Relaxed structures from a DFT study of the aqueous cleavage of the Si-Si bond of SiH(SiH3)2-SiH3 (a cluster model of silicon) by HF; 2 further explicit waters

They can include metastable forms and fragments. Learned potentials proposed many of the starting structures.

The reactants' complex (1 F, 15 H, 2 O and 4 Si atoms, singlet), relaxed in B3LYP-D4 in a continuum of water:
22
pbc="F F F"
Si -1.523 -0.306 -1.879
Si -0.684 -0.657 0.283
Si -2.041 -2.203 1.412
Si 1.504 -1.493 0.133
F -1.063 3.162 -0.949
O 2.118 2.022 1.562
O 1.293 2.48 -0.976
H -0.578 0.496 -2.699
H -1.708 -1.624 -2.544
H -2.838 0.387 -1.844
H -0.67 0.625 1.04
H -2.05 -3.494 0.674
H -3.441 -1.71 1.512
H -1.533 -2.453 2.788
H 2.127 -1.609 1.479
H 2.353 -0.605 -0.704
H 1.481 -2.842 -0.491
H 1.612 2.258 -0.061
H 1.429 1.577 2.08
H 2.897 1.449 1.645
H -0.11 2.863 -0.958
H 1.424 1.675 -1.503

The products' complex (1 F, 15 H, 2 O and 4 Si atoms, singlet), relaxed in B3LYP-D4 in a continuum of water:
22
pbc="F F F"
Si -1.258 0.97 1.165
Si 0.905 0.059 1.242
Si 1.548 -1.295 -0.567
Si 1.259 2.863 -1.695
F 1.92 1.384 1.15
O -0.575 -2.069 1.465
O -2.599 -2.46 -0.348
H -1.987 0.479 -0.033
H -2.036 0.593 2.375
H -1.207 2.456 1.095
H 1.262 -0.503 2.566
H 2.566 -0.602 -1.403
H 0.377 -1.602 -1.427
H 2.137 -2.575 -0.095
H 2.689 2.476 -1.702
H 0.415 1.657 -1.507
H 0.913 3.486 -2.998
H 0.996 3.831 -0.605
H -1.32 -2.235 0.837
H -2.675 -1.634 -0.852
H -2.369 -3.13 -1.012
H -0.961 -2.146 2.35

An intermediate (1 F, 15 H, 2 O and 4 Si atoms, singlet), relaxed in B3LYP-D4 in a continuum of water:
22
pbc="F F F"
Si -2.5 1.847 1.09
Si -1.029 0.082 0.632
Si -1.238 -0.973 -1.45
Si 0.51 1.765 -0.466
F -1.958 -1.146 1.528
O 1.854 -2.218 1.244
O 2.768 -1.312 -0.813
H -3.817 1.468 1.685
H -2.79 2.595 -0.167
H -1.878 2.824 2.031
H 0.146 -0.185 1.534
H 0.09 -1.378 -1.996
H -2.096 -2.196 -1.483
H -1.821 -0.011 -2.429
H 0.966 2.874 0.442
H 0.102 2.492 -1.717
H 1.84 1.168 -0.884
H 1.161 -1.586 1.533
H 2.519 -2.23 1.956
H 2.352 -1.745 0.159
H 2.48 -0.37 -0.867
H 2.339 -1.766 -1.563
